Formula  Symmetry  Theory  Result  lab value
trigonal Hf2Pb2S  P-3m1  r2SCAN meta-GGA  mass density 10.89 g/cm3; ΔE vs. competing phases 171 meV atom⁻¹; cohesion energy 4.83 eV atom⁻¹; electronic DOS g(EF) 0.39 per eV per atom  -
L12 NbZn3  Pm-3m  DFT (PBE)  mass density 7.86 g/cm3; ΔE vs. competing phases -39 meV atom⁻¹; cohesion energy 2.74 eV atom⁻¹; electronic DOS g(EF) 0.35 per eV per atom  -
RbPt2Ge2  I4/mmm  DFT (PBE)  mass density 8.27 g/cm3; ΔE vs. competing phases -11 meV atom⁻¹; cohesion energy 4.29 eV atom⁻¹; electronic DOS g(EF) 0.56 per eV per atom  -
hexagonal MgO9P3Tl  P-6c2  r2SCAN meta-GGA  mass density 4.03 g/cm3; ΔE vs. competing phases -5 meV atom⁻¹; cohesion energy 5.21 eV atom⁻¹  -
orthorhombic BrCdCl  Pna21  r2SCAN+rVV10  mass density 4.81 g/cm3; ΔE vs. competing phases 40 meV atom⁻¹; cohesion energy 2.57 eV atom⁻¹  -
BaTiRh  P4/nmm  r2SCAN meta-GGA  mass density 5.28 g/cm3; cohesion energy 4.47 eV atom⁻¹; electronic DOS g(EF) 0.812 per eV per atom  -
PmIr3Si2  Imma  r2SCAN meta-GGA  mass density 13.24 g/cm3; ΔE vs. competing phases 16 meV atom⁻¹; electronic DOS g(EF) 0.22 per eV per atom  -
perovskite potassium tantalate  -  r2SCAN meta-GGA  mass density 7.01 g/cm3; ΔE vs. competing phases -87 meV atom⁻¹; cohesion energy 6.37 eV atom⁻¹  density = 7.015 g/cm³ (cubic, single crystal)
Ba2LaTaO6  C2/m  r2SCAN meta-GGA  mass density 7.08 g/cm3; ΔE vs. competing phases -31 meV atom⁻¹; cohesion energy 6.68 eV atom⁻¹  -
hexagonal N2NaRe  P63/mmc  r2SCAN meta-GGA  mass density 9.44 g/cm3; ΔE vs. competing phases -169 meV atom⁻¹; cohesion energy 5.04 eV atom⁻¹  -
fluorite-type copper dialuminide  Fm-3m  r2SCAN meta-GGA  mass density 4.14 g/cm3; ΔE vs. competing phases -51 meV atom⁻¹; cohesion energy 3.90 eV atom⁻¹; electronic DOS g(EF) 0.27 per eV per atom  CuAl2 (θ, tetragonal, I4/mcm): density = 4.34 g/cm³
monoclinic rubidium germanium bromide (RbGeBr3)  P21/m  r2SCAN+rVV10  mass density 3.91 g/cm3; ΔE vs. competing phases -5 meV atom⁻¹; cohesion energy 3.05 eV atom⁻¹  -
monoclinic Bi2O8TcY  C2/m  r2SCAN meta-GGA  mass density 6.89 g/cm3; ΔE vs. competing phases -13 meV atom⁻¹; cohesion energy 5.11 eV atom⁻¹  -
tetragonal CuHPd  P4/mmm  r2SCAN+rVV10  mass density 9.82 g/cm3; cohesion energy 3.71 eV atom⁻¹; electronic DOS g(EF) 0.16 per eV per atom  -
rhombohedral Ba11F4Se6Te3  R-3m  r2SCAN+rVV10  mass density 5.04 g/cm3; ΔE vs. competing phases 39 meV atom⁻¹; cohesion energy 4.89 eV atom⁻¹  -
Cs3MgH5  P4/mmm  r2SCAN meta-GGA  mass density 3.54 g/cm3; ΔE vs. competing phases 32 meV atom⁻¹; cohesion energy 2.00 eV atom⁻¹  -
hexagonal CdPt3Rb2Tl4  P6/mmm  r2SCAN meta-GGA  mass density 7.51 g/cm3; cohesion energy 3.05 eV atom⁻¹; electronic DOS g(EF) 0.344 per eV per atom  -
full-Heusler Fe2SiTi  -  r2SCAN meta-GGA  mass density 6.93 g/cm3; ΔE vs. competing phases -37 meV atom⁻¹; cohesion energy 5.20 eV atom⁻¹  -
wurtzite copper(I) iodide  -  r2SCAN meta-GGA  mass density 5.79 g/cm3; ΔE vs. competing phases 24 meV atom⁻¹; cohesion energy 2.77 eV atom⁻¹  CuI (F-43m): cohesive energy = 125 kcal/mol, or 2.71 eV per atom (thermochemical cycle); CuI (marshite, cubic, F-43m): density = 5.68 g/cm³ (specific gravity)
orthorhombic O7Tl2U2  Imma  r2SCAN meta-GGA  mass density 8.55 g/cm3; ΔE vs. competing phases -46 meV atom⁻¹; cohesion energy 5.85 eV atom⁻¹  -
hexagonal GaHfIr  P-62m  r2SCAN meta-GGA  mass density 14.64 g/cm3; ΔE vs. competing phases -69 meV atom⁻¹; cohesion energy 6.37 eV atom⁻¹; electronic DOS g(EF) 0.31 per eV per atom  -
cubic Be2Si  Fm-3m  r2SCAN meta-GGA  mass density 2.08 g/cm3; cohesion energy 3.84 eV atom⁻¹; electronic DOS g(EF) 0.121 per eV per atom  -
CuInSiTe4  I-4  r2SCAN+rVV10  mass density 5.51 g/cm3; ΔE vs. competing phases 18 meV atom⁻¹; cohesion energy 3.31 eV atom⁻¹  -
triclinic Li19Na9O28Si7  P1  r2SCAN meta-GGA  mass density 2.51 g/cm3; ΔE vs. competing phases 38 meV atom⁻¹; cohesion energy 4.86 eV atom⁻¹  -